vdW-DF-cx run on GeSi2N4 (I-42d), In substituting for Si, 25% In finished: net spin magnetization integrated over the cell = 0.999 Bohr magnetons, largest local spin magnetic moment μ_spin = 0.197 Bohr magnetons
PW91 run on (11-20)-oriented wurtzite magnesium selenide surface, film thickness 6.3 Å finished: theoretical Eg (direct) = 2.818 eV [measured: bulk MgSe (zinc blende, F-43m): band gap 4.05 eV (300 K)]
DFT-LDA run on (10-10)-oriented TiSiC2 surface (P63mc), film thickness 5.6 Å finished: IP = 5.4 eV
DFT-LDA run on HfSeS (Cm), Sb substituting for Se (site 1 of 2), 16.7% Sb finished: theoretical E_LUMO − E_HOMO = 0.000 eV
rev-vdW-DF2 run on graphite (carbon) (P63/mmc), 2D form, thickness of 2 layers finished: cleavage energy Ecl = 0.4 J/m²
GGA-PBE run on Hf5Al2C3 (R-3m) finished: cell parameter a = 3.283 Å, unit cell dimension c = 51.12 Å
DFT-LDA run on Y4Pt4SnGe3 (P-43m) (remark: doubtful: it includes the strain energy of another functional's geometry) finished: E_f = -1.0 eV atom⁻¹
PET-OMat-S (machine-learned potential) run on TaSiC2 (P3m1), P_C defect (site 5 of 6), 1-in-18 replacement finished: substitution energy E_sub = 0.1 eV